Calculations on MnAl (Pm-3m, #221) (spins parallel) with PBEsol yield a mean atomic volume of 12.4 Å³ per atom.